When cleavage of bromine from surface-bound SiHBr₂, with SiHBr and Br both staying adsorbed, on tetragonal WSi₂(112) terminated by silicon is calculated with harmonic transition-state theory on optB88-vdW//rev-vdW-DF2 (remark: the same calculation in rev-vdW-DF2 missed its lab check on barriers; no saddle, as the path falls straight to the products), the log10 of the forward rate constant in s⁻¹ (200 °C) is 9.8, the log10 of the forward rate constant in s⁻¹ (300 °C) is 10.2 and the log10 of the forward rate constant in s⁻¹ (400 °C) is 10.5.

We ran HSE06-D3(BJ) on r²SCAN+rVV10 geometries on MgCl₂ on ZrS₂ (antiparallel heterobilayer, AbC BaC stacking) (atomic planes listed from the bottom, A/B/C for anions, layers strained to share one in-plane unit cell) (remark: not checked against measurements; sensitive to the layer spacing, which this method didn't relax) and found that its energy relative to AbC AcB stacking is 9.35 meV per unit cell.

When a C atom (in C2H5; bonded to 3 H and C, and to Al of the surface) of reacted ZnEt2 (split into C2H5Zn (on F) and C2H5 (on Al)) on (0001) surface of AlN with three fluorine atoms for every four outermost aluminum atoms (adsorbate coverage of 1.00 per nm²) is calculated with PBEsol ΔSCF on r²SCAN+rVV10 geometries (remark: its lab check passed, but had no case like this; the slab has an unscreened polarization field; the slab's own field lowers the top's lines by roughly 0.55 eV against the substrate's; other products may be lower), the core-level C 1s binding energy (from the vacuum level of the adsorbate-free surface, calibrated to one measured line) is 290.84 eV.

We ran LAK ΔSCF on r²SCAN geometries on an O atom (neighbours In at 2.10 Å (which has 5 O), In at 2.12 Å (6 O), In at 2.13 Å (5 O), In at 2.56 Å (6 O); 2.59 Å from the defect) at interstitial H (charge -1; as H on metal; nearest metals Ga at 1.5 Å, In at 2.5 Å, Ga at 2.6 Å, Ga at 3.1 Å and In at 3.4 Å) in amorphous In-Ga mixed oxide with a molar In-to-Ga ratio of 2:1 (remark: not checked against measurements; a learned potential made the glass; usually not the lowest form at this charge; includes a lasting rearrangement of the glass; without the cell's charged background, about 0.2 eV higher per unit of positive charge) and found that its core-level O 1s binding-energy shift (relative to its element's mean in the defect-free film) is -0.41 eV.

When the reactant complex of the gas-phase abstraction Pt(CH3)2(cod) + NH2 → Pt(cyclo[CH2CH2CHCHCH2CHCHCH])(CH3)2 + NH3 (doublet; cod: 1,5-cyclooctadiene) is calculated with ωB97X-D3(BJ), the entropy at 298 K and 1 bar relative to the separated reactants is -141.9 J/(mol K), the Pt-N distance (additional bond between the two reactants) is 2.23 Å, the Pt-N Mayer bond order (additional bond between the two reactants) is 0.71, the total Hirshfeld charge on the first reactant's atoms is 0.18 e and the net spin population on the first reactant's atoms is 0.56.

When fluorine ingress at the Ni/Si-terminated (111) face of NiSi (lattice parameters ordered b < a < c, most weakly bound atom from the F adlayer of 5.2 atoms nm⁻² (4 per cell), remaining adatoms untouched on the surface, moving from its lowest-energy site at 0–2.15 Å depth to its lowest-energy site at 2.15–4.3 Å depth) is calculated with rev-vdW-DF2 (remark: not checked against measurements; metastable, as a structure with another adatom moved lies lower), the overall barrier (without zero-point energy) is 0.40 eV and the zero-point correction to the barrier is -0.01 eV.

When the etch step (*O)SiF3 + COF2(g) → *OCOF + SiF4(g) (COF2 breaking the last Si-O back bond; once the site has reacted with 2 HF) on amorphous SiO₂ with an areal fluorine density of 4.1 atoms/nm² (four-coordinate Si site, Si-F = 1.56/1.57/1.57 Å and Si-O = 1.60 Å in the initial state, 1.60 Å bond dissociates, 1.45 nm² periodic cell) is calculated with HSE06-D3(BJ)//r²SCAN+rVV10 (remark: one edge is a state of the slab's back; one patch of a glass that a learned potential made; one site of one small amorphous model; the surface is metastable, as it has a lower form), the lowest unoccupied level of the slab (after the step, with any gaseous product gone, relative to vacuum) is -2.14 eV.

When an O atom (of a hydroxyl; neighbours In at 2.10 Å (which has 5 O), Zn at 2.24 Å (4 O), In at 2.28 Å (6 O); H at 0.975 Å; 0.97 Å from the defect) at interstitial H (charge -1; as a hydroxyl; nearest metals Ga at 2.5 Å, In at 2.6 Å, In at 2.7 Å, Zn at 2.8 Å and In at 2.8 Å) in In-Ga-Zn oxide (amorphous, 3:1:1 metal atomic ratio) is calculated with LAK ΔSCF on r²SCAN geometries (remark: a learned potential made the glass; it may ionize in a larger cell; metals trap two of the electrons, and in HSE06 such forms are almost never as stable as charge +1; without the cell's charged background, about 0.2 eV higher per unit of positive charge), the core-level O 1s binding-energy shift (relative to its element's mean in the defect-free film) is 1.02 eV.

We ran ωB97M-V/SMD//B3LYP-D4 on acid-promoted Ti-O bond hydrolysis of TiF₃-OSi(OH)₃ by H₃O⁺ in aqueous solution (cluster model of Ti silicate) (with 3 extra water molecules treated explicitly, 1 mol L⁻¹ etchant, via hydrolysis) (remark: this method missed its lab check; the metal has fewer neighbors than in many solids, so may react far more easily than its film; the metal may hold too few waters; ωB97M-V's barriers on metals are below measured ones; forms with a further bridge, which can be much lower, were left out) and found that its Gibbs energy barrier at 25 °C (largest rise from the reactants or any minimum reached first) is 54.9 kJ/mol and its log10 of the Eyring rate per bond in s⁻¹ (25 °C, 1 mol/L of etchant) is 3.2.

We ran optB86b-vdW on r²SCAN geometries on vacancy-mediated migration of Sb in C1 W2 (P3̄1m) (W-site species + V_W pair, chemical-potential range cut off by elemental precipitation or spontaneous vacancies, stability against other compounds not imposed) (remark: the same calculation in r2SCAN missed its lab check; diffusion in real samples may be far faster) and found that its activation energy of diffusion with equilibrium vacancies (W-rich) is 3.62 eV and its activation energy of diffusion with equilibrium vacancies (C-rich) is 3.54 eV.

We ran r²SCAN+rVV10//rev-vdW-DF2 on c-[C(CH₂O)CHCHCHCH]* + O* → c-[C(CHO)CHCHCHCH]* + OH* on Pt(111) (remark: not checked against measurements) and found that its reaction energy (each species adsorbed separately) is -0.45 eV.

When a single Pt adatom at a triangular-microfacet step edge (B step) on the (0001) face of Ru is calculated with transition-state theory on PBEsol (remark: the same calculation in r2SCAN+rVV10 missed its lab check on barriers), the rate per path of hopping along the step's foot (25 °C) is 0.55 s⁻¹, the rate per path of hopping along the step's foot (100 °C) is 170 s⁻¹, the rate per path of hopping along the step's foot (250 °C) is 110000 s⁻¹ and the rate per path of hopping along the step's foot (400 °C) is 4.1e+06 s⁻¹.

When a vacant O site next to a Zr dopant on a Hf site in o-HfO₂ (Pca2₁) (charge -1, spin 1/2, on the O site with 4 Hf at a mean 2.18 Å, about C1 symmetry, nucleus: Hf with 6 O at 2.08 to 2.20 Å, 3.33 Å from the atom with the most spin) is calculated with PBEsol on HSE06 geometries (remark: the electron may be partly the host's own), the net spin on the atom (in its Voronoi cell) is 0.117 electrons.

When the Mn impurity in a Σ3 [11̄0](112) symmetric tilt boundary of FCC Rh (on Rh sites, solute coverage 5.65 atoms/nm²) is calculated with LDA + Landauer transport (remark: the same calculation in r2SCAN missed its lab check on pure metals' clean boundaries; the solute hardly binds there; the solute's site lies off the boundary plane; what a magnetic solute adds depends strongly on the functional; may not be converged), the specific resistance of one spin channel alone (spin up) is 0.845 fΩ m² and the specific resistance of one spin channel alone (spin down) is 1.32 fΩ m².

When N on O's site in monoclinic ZrO2 (P21/c) (on the O site with 3 Zr neighbours at a mean 2.09 Å, net spin 1 μB at charge +2 and 0 μB at charge +1, in a metastable form at charge +2) is calculated with r²SCAN + one-dimensional multiphonon theory with HSE06 coupling (remark: one charge is never the lowest (negative U); other routes probably dominate; such values missed their lab check badly, and real capture can be far faster), the direct multiphonon capture cross-section at 300 K (electron capture at charge +2) is 6e-22 cm².

We ran RPBE on an ordered alloy with Hf substituting for 1 of 16 Mo atoms in Mo (Im3̄m) (Mo₁₅Hf (Pm-3m), neutral cell, [100] uniaxial tension with lateral and shear stresses relaxed) and found that its true tensile stress (at 1% tensile strain) is 3.31 GPa, its true tensile stress (at 2.5% tensile strain) is 7.90 GPa, its true tensile stress (at 5% tensile strain) is 14.7 GPa, its true tensile stress (at 7.5% tensile strain) is 20.2 GPa, its true tensile stress (at 10% tensile strain) is 24.1 GPa and its true tensile stress (at 11.2% tensile strain) is 25.0 GPa.

When the reaction AlCl₃* → AlCl₂* + Cl* on Al-terminated Al₃Ta(110) precovered with 3.6 N(CH₃)₂ per nm² (1.4 nm² surface supercell) is calculated with r²SCAN+rVV10//rev-vdW-DF2 (remark: the same calculation in rev-vdW-DF2 missed its lab check on clean surfaces' barriers; no saddle, and the path may rise further), the energy of the proposed path's top above the adsorbed reactant is 0.94 eV and the energy of the proposed path's top relative to the gas-phase reactant is -1.04 eV.

We ran PW6B95-D3(BJ)//ωB97X-D3(BJ) on the gas-phase protolysis ZrH2F2 + H2 → ZrH3F + HF (remark: the same calculation in ωB97M-V missed its lab check on transition metals' reaction enthalpies) and found that its reaction enthalpy at 298 K is 231.6 kJ/mol.

We ran r2SCAN meta-GGA on an O atom (bonded to 3 Ga; 3.43 Å from the defect) at an O vacancy (charge 0; the missing O was bonded to 2 Ga and 1 Zn; nearest metals Ga at 1.4 Å, Zn at 1.7 Å, Ga at 1.8 Å, Zn at 3.3 Å and Ga at 3.5 Å) in amorphous Ga-Zn mixed oxide with a molar Ga-to-Zn ratio of 2:1 (remark: such values missed their lab check; a learned potential made the glass) and found that its quadrupole coupling C_Q of ¹⁷O is 5.77 MHz and its field-gradient asymmetry η is 0.39.

When the thermal Cu(hfac)2/Zn(C₂H₅)₂ ALD process for Cu on Cu(111) (doses: 10 Pa for 2 s then 100 Pa for 10 s, with 5 s purges, hfac: hexafluoroacetylacetonate) is calculated with a mean-field microkinetic model on rev-vdW-DF2 (worse than guessing on published processes) (remark: this model missed its lab check; the window may not be saturated; the precursor already loosens a ligand as it lands; the model has no sink for the precursor's carbon, so any that stays limits growth; no sign that the precursor is stable; the film may be impure; near this end, the outcome rests on a by-product's vapour pressure, which is very unsure), the highest temperature of the ALD window (scanned from 50 to 400 °C) is 75 °C.

We ran TASK on r²SCAN geometries on Mg-doped Si (Fd-3m, 7.7×10²⁰ cm⁻³, 1.56 at.% substitutional Mg) (neutral dopants in a periodic supercell, undoped r2SCAN lattice parameters, without SOC) (remark: not checked against measurements) and found that its calculated band gap of the undoped host is 1.024 eV.

We ran ωB97M-V/SMD//B3LYP-D4 on the acid hydrolysis of the Si-O bond in the silicon oxynitride cluster model Si(OH)₃-OSi(NH₂)₃ by aqueous H₃O⁺ (3 extra explicit H2O, [etchant] = 1 M, associative pathway) (remark: this method missed its lab check) and found that its Gibbs energy of the reactant complex relative to the separated reactants (25 °C) is -21.9 kJ/mol, its Gibbs energy of the first transition state relative to the separated reactants (Si-O forms and 2 H transfers, 25 °C) is 51.4 kJ/mol, its Gibbs energy of the intermediate relative to the separated reactants (adduct, 25 °C) is 30.1 kJ/mol, its Gibbs energy of the second transition state relative to the separated reactants (Si-O breaks, 25 °C) is 70.5 kJ/mol and its Gibbs energy of the product complex relative to the separated reactants (25 °C) is -1.6 kJ/mol.

We ran r2SCAN meta-GGA on an O atom (bonded to 2 Ga and 1 Zn; 3.41 Å from the defect) at an O vacancy (charge +2; the missing O was bonded to 1 Ga and 2 Zn; nearest metals Zn at 2.4 Å, Zn at 2.5 Å, Ga at 3.0 Å, Zn at 3.1 Å and Ga at 3.3 Å) in In-Ga-Zn oxide (amorphous, 1:1:2 metal atomic ratio) (remark: not checked against measurements; a learned potential made the glass; without the cell's charged background, about 0.2 eV higher per unit of positive charge; with the core hole its sign may differ) and found that its initial-state O 1s binding-energy shift (relative to its element's mean in the defect-free film) is 0.15 eV and its initial-state O 1s binding-energy shift (relative to the same atom without the defect) is -0.04 eV.

When a Zn atom (bonded to 4 O; 3.65 Å from the defect) at an O vacancy (charge 0; the missing O was bonded to 2 In, 1 Ga and 1 Zn; nearest metals Ga at 2.2 Å, Zn at 2.2 Å, In at 2.3 Å, In at 2.6 Å and In at 3.0 Å) in In-Ga-Zn oxide (amorphous, 2:1:1 metal atomic ratio) is calculated with r2SCAN meta-GGA (remark: such values missed their lab check; a learned potential made the glass; includes a lasting rearrangement of the glass), the quadrupole coupling C_Q of ⁶⁷Zn is 26.2 MHz and the field-gradient asymmetry η is 0.46.

We ran BEEF-vdW on rescaled rev-vdW-DF2 geometries on atomic nitrogen occupying a subsurface interstice of cobalt/silicon-terminated CoSi(100) (5.1 N/nm² adlayer (4 per cell), weakest-bound atom placed in its most stable position at most 2.15 Å beneath the surface, all others adsorbed) (remark: the same calculation in rev-vdW-DF2 missed its lab check on pure metals; magnetic, but relaxed without spin; reference state: metastable, as a structure with two adatoms bonded lies lower) and found that its energy relative to N on the surface is 0.63 eV.

We ran r2SCAN meta-GGA on a vacant Sb site next to a Be dopant on a Ga site in zinc-blende GaSb (charge +2, C3v symmetry, local vibrational mode: the highest of 2, 2-fold degenerate) and found that its share of the mode's kinetic energy (on the defect's Be) is 0.95.

We ran BEEF-vdW on rev-vdW-DF2 geometries on an ordered monolayer of the sulfonic acid C8H18O3S (R-SO3H → RSO3* + H*, R = octyl, H* on a surface anion) on pristine (010) surface of β-Ga₂O₃ (remark: not checked against measurements; the uncoated surface has a lower, rebuilt form; a small difference, which magnifies errors) and found that its reaction energy per added molecule (on going from 1.46 to 2.91 per nm², negative if favourable) is -2.5 eV and its reaction energy per added molecule (on going from 2.91 to 4.37 per nm², negative if favourable) is -2.1 eV.

When Cl on O's site next to Si on Al's site in α-Al2O3 (R-3c) (charge +1, spin 1/2, about C1 symmetry, nucleus: Al with 5 O at 1.78 to 2.01 Å and 1 Cl at 2.12 Å, 4.1 Å from the atom with the most spin) is calculated with HSE06 hybrid DFT (remark: this charge is never the stable one; the isotropic part lacks core polarization), the isotropic ²⁷Al hyperfine coupling a is 20.2 MHz and the axial ²⁷Al hyperfine coupling b (A∥ = a + 2b) is 1.52 MHz.

When In on Zn's site next to N on O's site in wurtzite ZnO (P63mc) (charge +1, spin 1/2, about C1 symmetry, nucleus: Zn with 3 O at 1.93 to 1.96 Å and 1 N at 2.12 Å, 2.12 Å from the atom with the most spin) is calculated with PBEsol on HSE06 geometries (remark: the isotropic part lacks core polarization), the isotropic ⁶⁷Zn hyperfine coupling a is -15.2 MHz and the axial ⁶⁷Zn hyperfine coupling b (A∥ = a + 2b) is 7.89 MHz.

We ran HSE06 hybrid DFT on interstitial oxygen near the interface between HfSiO₄ and Si(001) (0.8 Å into the amorphous HfSiO4 from interface 2, the lower (001) face of Si against HfSiO4, bonded to 2 Hf at charge 0, bonded to 1 Hf + 1 Si at charge -2) (remark: one site in one model; includes a wider rearrangement of the stack; the defect moves or rebonds away from this site; its depth differs with its charge; this method missed its lab check; includes rebonding) and found that its mass-weighted displacement ΔQ between the charge states (0/-2) is 33.9 amu^½ Å.

We ran r2SCAN meta-GGA on vacancy-mediated migration of Be in C1 N1 Ti2 (I4₁/amd) (alloy with ordered site occupancy, diffusing atom at a Ti lattice site, forming a pair with a missing Ti atom) and found that its Bader charge of Be (at the transition state) is 1.69 e, its magnetic moment of Be (at the transition state) is 0 μB, its relaxation volume (at the transition state) is 1.9 Å³, its shortest Be-N distance (at the transition state) is 1.70 Å and its shortest Be-C distance (at the transition state) is 1.86 Å.

We ran rev-vdW-DF2 on Ag_3 adsorbed on pristine rutile TiO₂(110) (lowest-energy structure found, unreacted with the surface) (remark: the same calculation in r2SCAN+rVV10 missed its lab check; depends on the slab's thickness) and found that its binding energy per atom against isolated adatoms (positive if bound) is 0.91 eV, its energy to detach one atom as an isolated adatom is 1.26 eV, its energy per atom relative to the bulk metal is 1.04 eV and its binding energy per atom against free atoms (positive if bound) is 1.73 eV.